Calculated properties

Calculations on Pd9Cu2Sn (space group P4/mmm) with DFT (r2SCAN) yield an average Bader volume per Pd atom of 15.5 Å3, an average Bader volume per Cu atom of 11.3 Å3 and an average Bader volume per Sn atom of 15.0 Å3. Calculations on AcMgRbBr₆ (space group P3̄1c, #163) with r2SCAN+rVV10 yield a principal EFG component Vzz at the Rb site of -0.076 ×10²¹ V/m², an EFG asymmetry parameter η at the Rb site of 0.00, a Rb NQCC (absolute value) of 0.245 MHz, a highest nuclear quadrupole resonance frequency of rubidium of 0.123 MHz, a principal EFG component Vzz at the Mg site of -0.151 ×10²¹ V/m² and an EFG asymmetry parameter η at the Mg site of 0.00. With DFT (r2SCAN), we obtain for monazite-type praseodymium orthovanadate a first-neighbor distance r(V–O) of 1.69 Å and a first-neighbor distance r(Pr–O) of 2.47 Å. Calculations on VCs₂Cl₆ (space group I4/mmm, #139) with r2SCAN+U+rVV10 shifted to the HSE06 gap yield a long-wavelength refractive index of 1.87, a high-frequency dielectric constant ε∞ of 3.51, a n(589 nm) of 1.96, an optical anisotropy Δn in the long-wavelength limit of 0.038, a Δn(589 nm) of 0.051 and an optical absorption edge at 1 μm⁻¹ (direct transitions only) of 2.69 eV. With r2SCAN+rVV10, we obtain for Pd₂La₂Se (space group R3̄m, #166) a fraction of incident sunlight absorbed by an opaque specimen of 56 %, a T_vis of a 10 nm film of 41 %, a hyperbolic window width of 0.00 eV and a mean ε2 over 800–2500 nm (interband only, no Drude term) of 19. With DFT (r2SCAN), we obtain for CuAgF₆ (space group P312, #149) a single-crystal elastic constant C11 of 104 GPa, a single-crystal elastic constant C12 of 46.5 GPa, a single-crystal elastic constant C13 of 63.0 GPa, a single-crystal elastic constant C33 of 134 GPa, a single-crystal elastic constant C44 of 60.7 GPa and a single-crystal elastic constant C15 of 11.8 GPa. With r2SCAN+rVV10, we obtain for C₂₂H₁₆N₆O₁₀Zn (space group P1̄, #2) a formation energy from the elements of -0.23 eV per atom. With DFT (r2SCAN), we obtain for Ga₅Mn₂ (space group P4/mbm, #127) an intensity reflection coefficient at 450 nm of 50 %, an intensity reflection coefficient at 550 nm of 57 %, an intensity reflection coefficient at 633 nm of 61 % and an intensity reflection coefficient at 650 nm of 61 %. Calculations on NiZrSb (space group Pnma, #62) with DFT (r2SCAN) yield a single-crystal elastic constant C11 of 212 GPa, a single-crystal elastic constant C12 of 109 GPa, a single-crystal elastic constant C13 of 90.7 GPa, a single-crystal elastic constant C22 of 211 GPa, a single-crystal elastic constant C23 of 136 GPa and a single-crystal elastic constant C33 of 214 GPa. Calculations on FeNi2Zn (space group I4/mmm) with DFT (r2SCAN) yield a real part of the dielectric function at 633 nm of -2.5 and an Im(ε) at 633 nm of 30. With DFT (r2SCAN), we obtain for Sr2RuRhSi2 (space group P-4m2) a single-crystal elastic constant C11 of 148 GPa, a single-crystal elastic constant C12 of 43.4 GPa, a single-crystal elastic constant C13 of 15.0 GPa, a single-crystal elastic constant C33 of 24.8 GPa, a single-crystal elastic constant C44 of 21.0 GPa and a single-crystal elastic constant C66 of 73.4 GPa. Calculations on Cu(NH₃)₂CO₃ (space group P2₁/c, #14) with r2SCAN+rVV10 yield a m*_DOS (electrons) of 27 m0, an effective density of states in the conduction band at 300 K of 3.6e+21 cm⁻³, a separation between the lowest conduction band and the next one of the same spin of 0.00 eV, an effective mass (holes) of 20 m0, a hole density-of-states effective mass of 18 m0 and an effective density of states at the valence band edge at 300 K of 2e+21 cm⁻³. With DFT (r2SCAN), we obtain for Mg14ZnGa (space group P-6m2) a formation energy from the elements of -0.01 eV per atom. Calculations on Cs2NaGeSb2 (space group Ibam) with r2SCAN+rVV10 yield a reflectance trough wavelength of 660 nm and a reflectance R(λ_dip) of 28 %. Calculations on Sr4MgZn (space group P4/mmm) with DFT (r2SCAN) yield a product of resistivity and electron mean free path along the least favourable axis of 24.9 ×10⁻¹⁶ Ω m². With DFT (r2SCAN), we obtain for Pt₂Ca₂Sb (space group C2/c, #15) a platinum 5d occupation number per atom of 9.3, a centre of gravity of the occupied Pt 5d states with respect to the Fermi energy of -3.23 eV, an antimony 5s occupation number per atom of 1.7, a centre of gravity of the occupied Sb 5s states with respect to the Fermi energy of -9.96 eV, an antimony 5p occupation number per atom of 4.0 and a centre of gravity of the occupied Sb 5p states with respect to the Fermi energy of -3.53 eV. Calculations on K2CuTaS4 (space group Fddd) with r2SCAN+rVV10 yield an energy separation between the two highest valence bands of 0.00 eV. With DFT (r2SCAN), we obtain for ZnPt₂SrSi₂ (space group P3̄m1, #164) a total DOS at the Fermi energy calculated with SOC of 0.28 per eV per atom. Calculations on PbMgAcI (space group R3̄m, #166) with r2SCAN+rVV10 yield a valence-band hole effective mass within the ab plane of 1.0 m0 and a c-axis hole mass mh,c of 11 m0. With hybrid DFT (HSE06), we obtain for Cs2SnTeS2 (space group C2/m) a calculated band gap of 2.52 eV. Calculations on PaCaNa₂S₄ (space group P2/m, #10) with DFT (r2SCAN) yield an average Bader volume per Na atom of 9.5 Å3, an average Bader volume per Ca atom of 13.2 Å3, an average Bader volume per Pa atom of 20.3 Å3 and an average Bader volume per S atom of 34.0 Å3. Calculations on NbLiTe₃O₁₂ (space group P2, #3) with DFT (r2SCAN) yield a niobium 4d occupation number per atom of 2.5, a DOS-weighted average of E − E_VBM over occupied Nb 4d states of -3.40 eV, a tellurium 5s occupation number per atom of 0.7, a DOS-weighted average of E − E_VBM over occupied Te 5s states of -9.70 eV, a tellurium 5p occupation number per atom of 1.3 and a DOS-weighted average of E − E_VBM over occupied Te 5p states of -5.45 eV. Calculations on GaKSiO₄ (space group P31c, #159) with DFT (r2SCAN) yield a volume per atom of 14.8 Å³ per atom. Calculations on Co3RhPt12 (space group P4/mmm) with DFT (r2SCAN) yield a volume per atom of 14.6 Å³ per atom. Calculations on ZnAuPtY (space group R3m, #160) with DFT (r2SCAN) yield a total DOS at the Fermi energy calculated with SOC of 0.47 per eV per atom. Calculations on Cr2Ni5Ir (space group Pbam) with DFT (r2SCAN) yield a total DOS at the Fermi energy calculated with SOC of 0.95 per eV per atom and a SOC-corrected cohesive energy of 4.56 eV per atom. With DFT (r2SCAN), we obtain for CuIr₂Y₂ (space group C2/c, #15) an average partial charge on yttrium by Bader partitioning of 1.68 e, an average partial charge on iridium by Bader partitioning of -1.54 e and an average partial charge on copper by Bader partitioning of -0.28 e. With DFT (r2SCAN), we obtain for Ni₆Ti₅Zr (space group Cmmm, #65) a plasma energy ħω_p of 4.19 eV, a √⟨v_F²⟩ of 3.70 ×10⁵ m/s, a product of resistivity and mean free path of 10.9 ×10⁻¹⁶ Ω m², a minimum plasma frequency of 2.19 eV, a maximum Drude plasma frequency of 5.00 eV and a resistivity–mean free path product along the best axis of 7.47 ×10⁻¹⁶ Ω m². With DFT (r2SCAN), we obtain for CaNiGa2 (space group Cmcm) a principal EFG component Vzz at the Ca site of 2.38 ×10²¹ V/m², an EFG asymmetry parameter η at the Ca site of 0.99, a Ca NQCC (absolute value) of 2.35 MHz, a highest nuclear quadrupole resonance frequency of calcium of 0.450 MHz, a principal EFG component Vzz at the Ni site of -2.19 ×10²¹ V/m² and an EFG asymmetry parameter η at the Ni site of 0.70. With hybrid DFT (HSE06), we obtain for Na2Mn2Se3 (space group C2/c) a calculated minimum vertical gap between the valence and conduction bands of 2.99 eV. Calculations on the 193Ir Mössbauer effect in IrLa₃Si₃ (space group C2/m, #12) with DFT (r2SCAN) yield an Ir Mössbauer shift δ (w.r.t. Ir metal) of 0.85 mm/s. Calculations on C₁₁H₉CeN₂O₇ (space group P1̄, #2) with r2SCAN+rVV10 yield a G of 11.7 GPa, a Young's modulus of 30.7 GPa, a transverse contraction ratio of 0.31, a ρ_calc of 2.22 g cm⁻³, a B of 24.3 GPa and a universal anisotropy factor AU of 3.5.